Calculated properties

amorphous In-Ga-Zn-O (In:Ga:Zn = 10:1:1), O atom (neighbours In at 2.11 Å (which has 5 O), In at 2.23 Å (4 O), In at 2.25 Å (5 O), In at 2.34 Å (5 O); 2.09 Å from the defect) at an O vacancy (charge +2; the missing O was bonded to 4 In; nearest metals In at 2.1 Å, In at 2.3 Å, In at 2.7 Å, In at 2.9 Å and In at 3.2 Å), broadened by 1 eV, energy scale aligned to the experimental peak of ZnO | LAK with a full core hole on r²SCAN geometries (remark: such values missed their lab check; a learned potential made the glass) | O K-edge absorption onset at a cross section of 0.25 Mb 531.28 eV | O K-edge absorption centroid position in the 528–548 eV window 538.19 eV | photon energy of the 1st of 4 absorption maxima at the oxygen K edge 532.7 eV | energy of the 2nd of 4 peaks in the O K-edge XANES 536.0 eV | O K-edge XAS peak energy E_peak (3rd of 4) 538.0 eV | energy position of peak 4 of 4 in the O K-edge X-ray absorption near-edge structure 541.9 eV
melt-quenched amorphous InGaZnO4 (quench rate 3 K/ps), O atom (neighbours Ga at 1.83 Å (which has 4 O), Ga at 1.93 Å (5 O), Zn at 2.04 Å (4 O)), defect-free quenched configuration #4, spectral broadening 1 eV, measured ZnO peak used as the energy calibration standard | LAK with a full core hole on r²SCAN geometries (remark: such values missed their lab check; a learned potential made the glass) | O K-edge absorption onset at a cross section of 0.25 Mb 532.21 eV | O K-edge absorption centroid position in the 528–548 eV window 538.64 eV | photon energy of the 1st of 4 absorption maxima at the oxygen K edge 534.3 eV | energy of the 2nd of 4 peaks in the O K-edge XANES 537.5 eV | O K-edge XAS peak energy E_peak (3rd of 4) 539.1 eV | energy position of peak 4 of 4 in the O K-edge X-ray absorption near-edge structure 545.5 eV
amorphous In-Ga-Zn oxide (In:Ga:Zn = 1:3:6), O atom (neighbours Ga at 1.85 Å (which has 4 O), Zn at 1.90 Å (4 O), Ga at 1.90 Å (4 O)), defect-free, quenched sample 4, 1 eV broadening, energy scale calibrated to ZnO's measured peak | r²SCAN with a full core hole (remark: such values missed their lab check; a learned potential made the glass) | O K-edge absorption onset at a cross section of 0.25 Mb 532.64 eV | O K-edge absorption centroid position in the 528–548 eV window 538.78 eV | photon energy of the 1st of 2 absorption maxima at the oxygen K edge 534.1 eV | energy of the 2nd of 2 peaks in the O K-edge XANES 536.3 eV
amorphous In-Ga-Zn-O (In:Ga:Zn = 2:1:1), O atom (neighbours Ga at 1.82 Å (which has 4 O), Zn at 1.91 Å (4 O), In at 2.18 Å (6 O)), defect-free quenched configuration #3, spectral broadening 1 eV, measured ZnO peak used as the energy calibration standard | r²SCAN with a full core hole (remark: such values missed their lab check; a learned potential made the glass) | O K-edge absorption onset at a cross section of 0.25 Mb 531.88 eV | O K-edge absorption centroid position in the 528–548 eV window 538.47 eV | photon energy of the 1st of 3 absorption maxima at the oxygen K edge 535.3 eV | energy of the 2nd of 3 peaks in the O K-edge XANES 538.2 eV | O K-edge XAS peak energy E_peak (3rd of 3) 546.5 eV
non-crystalline In-Zn oxide of metal composition In:Zn = 1:3, O atom (neighbours In at 2.05 Å (which has 4 O), Zn at 2.12 Å (4 O), Zn at 2.14 Å (5 O), Zn at 2.19 Å (5 O); 2.74 Å from the defect) at an O vacancy (charge 0; the missing O was bonded to 1 In and 3 Zn; nearest metals In at 1.7 Å, Zn at 1.8 Å, Zn at 1.9 Å, Zn at 2.3 Å and Zn at 3.4 Å), broadened by 1 eV, energy scale aligned to the experimental peak of ZnO | r²SCAN with half a core hole (remark: such values missed their lab check; a learned potential made the glass) | O K-edge absorption onset at a cross section of 0.25 Mb 530.61 eV | O K-edge absorption centroid position in the 528–548 eV window 537.94 eV | photon energy of the 1st of 2 absorption maxima at the oxygen K edge 534.9 eV | energy of the 2nd of 2 peaks in the O K-edge XANES 536.6 eV
amorphous In-Ga-Zn-O (In:Ga:Zn = 4:2:3), O atom (neighbours Ga at 1.85 Å (which has 4 O), Ga at 1.85 Å (4 O), In at 2.21 Å (6 O)), defect-free quenched configuration #2, spectral broadening 1 eV, measured ZnO peak used as the energy calibration standard | r²SCAN with half a core hole (remark: such values missed their lab check; a learned potential made the glass) | O K-edge absorption onset at a cross section of 0.25 Mb 532.56 eV | O K-edge absorption centroid position in the 528–548 eV window 539.12 eV | photon energy of the 1st of 3 absorption maxima at the oxygen K edge 535.5 eV | energy of the 2nd of 3 peaks in the O K-edge XANES 538.8 eV | O K-edge XAS peak energy E_peak (3rd of 3) 546.2 eV
amorphous In-Ga-Zn-O (In:Ga:Zn = 4:1:1), O atom (of a hydroxyl; neighbours Ga at 1.96 Å (which has 4 O), In at 2.28 Å (5 O), In at 2.35 Å (5 O); H at 0.972 Å; 0.97 Å from the defect) at interstitial H (charge +1; as a hydroxyl; nearest metals Ga at 2.4 Å, In at 2.7 Å, In at 2.7 Å, Ga at 2.9 Å and Ga at 3.1 Å), broadened by 1 eV, energy scale aligned to the experimental peak of ZnO | LAK with a full core hole on r²SCAN geometries (remark: such values missed their lab check; a learned potential made the glass) | O K-edge absorption onset at a cross section of 0.25 Mb 533.97 eV | O K-edge absorption centroid position in the 528–548 eV window 539.19 eV | photon energy of the 1st of 2 absorption maxima at the oxygen K edge 535.8 eV | energy of the 2nd of 2 peaks in the O K-edge XANES 539.4 eV
amorphous In-Ga-Zn-O (In:Ga:Zn = 5:1:3), O atom (of a hydroxyl; neighbours In at 2.16 Å (which has 6 O), In at 2.17 Å (6 O), In at 2.38 Å (5 O); H at 1.003 Å; 1.0 Å from the defect) at interstitial H (charge +1; as a hydroxyl; nearest metals Zn at 2.4 Å, In at 2.7 Å, In at 2.9 Å, In at 2.9 Å and In at 2.9 Å), broadened by 1 eV, energy scale aligned to the experimental peak of ZnO | r²SCAN with half a core hole (remark: such values missed their lab check; a learned potential made the glass; includes a lasting rearrangement of the glass) | O K-edge absorption onset at a cross section of 0.25 Mb 532.90 eV | O K-edge absorption centroid position in the 528–548 eV window 540.21 eV | photon energy of the 1st of 3 absorption maxima at the oxygen K edge 534.5 eV | energy of the 2nd of 3 peaks in the O K-edge XANES 540.8 eV | O K-edge XAS peak energy E_peak (3rd of 3) 546.6 eV
non-crystalline In-Zn oxide of metal composition In:Zn = 1:1, O atom (neighbours Zn at 1.98 Å (which has 4 O), Zn at 1.99 Å (4 O), In at 2.12 Å (6 O), In at 2.38 Å (6 O)), defect-free quenched configuration #3, spectral broadening 1 eV, measured ZnO peak used as the energy calibration standard | r²SCAN with half a core hole (remark: such values missed their lab check; a learned potential made the glass) | O K-edge absorption onset at a cross section of 0.25 Mb 531.70 eV | O K-edge absorption centroid position in the 528–548 eV window 538.45 eV | photon energy of the 1st of 2 absorption maxima at the oxygen K edge 534.0 eV | energy of the 2nd of 2 peaks in the O K-edge XANES 538.2 eV
amorphous In-Ga-Zn-O (In:Ga:Zn = 2:1:2), O atom (neighbours Ga at 1.97 Å (which has 3 O), Zn at 2.01 Å (4 O), In at 2.15 Å (4 O), In at 2.32 Å (6 O); 2.5 Å from the defect) at an O vacancy (charge 0; the missing O was bonded to 1 In, 1 Ga and 1 Zn; nearest metals Ga at 1.5 Å, Zn at 1.6 Å, In at 2.2 Å, Zn at 3.3 Å and Zn at 3.4 Å), broadened by 1 eV, energy scale aligned to the experimental peak of ZnO | r²SCAN with half a core hole (remark: such values missed their lab check; a learned potential made the glass) | O K-edge absorption onset at a cross section of 0.25 Mb 530.72 eV | O K-edge absorption centroid position in the 528–548 eV window 538.36 eV | photon energy of the 1st of 3 absorption maxima at the oxygen K edge 531.4 eV | energy of the 2nd of 3 peaks in the O K-edge XANES 535.2 eV | O K-edge XAS peak energy E_peak (3rd of 3) 537.7 eV
amorphous In-Ga-Zn-O (In:Ga:Zn = 3:1:1), O atom (neighbours Ga at 1.85 Å (which has 4 O), In at 2.09 Å (6 O), In at 2.10 Å (6 O)), defect-free quenched configuration #1, spectral broadening 1 eV, measured ZnO peak used as the energy calibration standard | LAK with a full core hole on r²SCAN geometries (remark: such values missed their lab check; a learned potential made the glass) | O K-edge absorption onset at a cross section of 0.25 Mb 531.96 eV | O K-edge absorption centroid position in the 528–548 eV window 538.53 eV | photon energy of the 1st of 2 absorption maxima at the oxygen K edge 534.1 eV | energy of the 2nd of 2 peaks in the O K-edge XANES 538.9 eV
amorphous In-Ga-Zn-O (In:Ga:Zn = 3:1:2), O atom (neighbours Ga at 1.79 Å (which has 4 O), Zn at 1.94 Å (4 O), Zn at 2.05 Å (4 O)), defect-free quenched configuration #4, spectral broadening 1 eV, measured ZnO peak used as the energy calibration standard | r²SCAN with half a core hole (remark: such values missed their lab check; a learned potential made the glass) | O K-edge absorption onset at a cross section of 0.25 Mb 532.21 eV | O K-edge absorption centroid position in the 528–548 eV window 538.94 eV | photon energy of the 1st of 2 absorption maxima at the oxygen K edge 536.4 eV | energy of the 2nd of 2 peaks in the O K-edge XANES 544.1 eV
non-crystalline In-Ga oxide of metal composition In:Ga = 1:1, O atom (neighbours In at 2.16 Å (which has 6 O), In at 2.16 Å (6 O), In at 2.22 Å (5 O), In at 2.32 Å (4 O); 3.7 Å from the defect) at an O vacancy (charge 0; the missing O was bonded to 4 In; nearest metals In at 1.7 Å, In at 2.1 Å, In at 2.5 Å, In at 2.6 Å and Ga at 3.8 Å), broadened by 1 eV, energy scale aligned to the experimental peak of ZnO | r²SCAN with half a core hole (remark: such values missed their lab check; a learned potential made the glass; includes a lasting rearrangement of the glass) | O K-edge absorption onset at a cross section of 0.25 Mb 531.19 eV | O K-edge absorption centroid position in the 528–548 eV window 538.40 eV | photon energy of the 1st of 3 absorption maxima at the oxygen K edge 533.3 eV | energy of the 2nd of 3 peaks in the O K-edge XANES 536.0 eV | O K-edge XAS peak energy E_peak (3rd of 3) 540.8 eV
amorphous In-Ga-Zn oxide (In:Ga:Zn = 1:1:4), mean spectrum of 32 random O atoms, defect-free, 1 eV broadening, energy scale calibrated to ZnO's measured peak | r²SCAN with half a core hole (remark: such values missed their lab check; a learned potential made the glass) | O K-edge absorption onset at a cross section of 0.25 Mb 531.89 eV | O K-edge absorption centroid position in the 528–548 eV window 538.81 eV | photon energy at the only peak of the oxygen K-edge X-ray absorption spectrum 537.0 eV
non-crystalline In-Ga oxide of metal composition In:Ga = 3:1, O atom (of a hydroxyl; neighbours In at 2.23 Å (which has 6 O), In at 2.25 Å (6 O), In at 2.36 Å (6 O); H at 0.989 Å; 0.99 Å from the defect) at interstitial H (charge +1; as a hydroxyl; nearest metals In at 2.6 Å, In at 2.7 Å, In at 2.8 Å, In at 2.9 Å and In at 3.0 Å), broadened by 1 eV, energy scale aligned to the experimental peak of ZnO | r²SCAN with a full core hole (remark: such values missed their lab check; a learned potential made the glass; includes a lasting rearrangement of the glass) | O K-edge absorption onset at a cross section of 0.25 Mb 533.05 eV | O K-edge absorption centroid position in the 528–548 eV window 539.32 eV | photon energy of the 1st of 2 absorption maxima at the oxygen K edge 534.7 eV | energy of the 2nd of 2 peaks in the O K-edge XANES 538.8 eV
amorphous In-Ga-Zn-O (In:Ga:Zn = 1:1:2), mean spectrum of 8 random O atoms, defect-free quenched configuration #2, spectral broadening 1 eV, measured ZnO peak used as the energy calibration standard | LAK with a full core hole on r²SCAN geometries (remark: such values missed their lab check; a learned potential made the glass) | O K-edge absorption onset at a cross section of 0.25 Mb 531.85 eV | O K-edge absorption centroid position in the 528–548 eV window 538.45 eV | photon energy at the only peak of the oxygen K-edge X-ray absorption spectrum 534.3 eV
amorphous In2O3, O atom (neighbours In at 2.08 Å (which has 5 O), In at 2.15 Å (5 O), In at 2.22 Å (5 O)), defect-free, quenched sample 3, 1 eV broadening, energy scale calibrated to ZnO's measured peak | LAK with a full core hole on r²SCAN geometries (remark: such values missed their lab check; a learned potential made the glass) | O K-edge absorption onset at a cross section of 0.25 Mb 531.00 eV | O K-edge absorption centroid position in the 528–548 eV window 538.03 eV | photon energy of the 1st of 3 absorption maxima at the oxygen K edge 532.9 eV | energy of the 2nd of 3 peaks in the O K-edge XANES 536.7 eV | O K-edge XAS peak energy E_peak (3rd of 3) 542.7 eV
amorphous In-Ga-Zn-O (In:Ga:Zn = 1:3:2), O atom (neighbours Ga at 1.80 Å (which has 4 O), Ga at 1.83 Å (4 O), Ga at 2.34 Å (5 O); 2.99 Å from the defect) at an O vacancy (charge +2; the missing O was bonded to 1 Ga and 2 Zn; nearest metals Zn at 2.4 Å, Zn at 2.6 Å, Ga at 2.8 Å, Ga at 3.4 Å and Ga at 3.4 Å), broadened by 1 eV, energy scale aligned to the experimental peak of ZnO | LAK with a full core hole on r²SCAN geometries (remark: such values missed their lab check; a learned potential made the glass) | O K-edge absorption onset at a cross section of 0.25 Mb 531.64 eV | O K-edge absorption centroid position in the 528–548 eV window 538.70 eV | photon energy of the 1st of 5 absorption maxima at the oxygen K edge 533.3 eV | energy of the 2nd of 5 peaks in the O K-edge XANES 537.0 eV | O K-edge XAS peak energy E_peak (3rd of 5) 539.1 eV | energy position of peak 4 of 5 in the O K-edge X-ray absorption near-edge structure 544.7 eV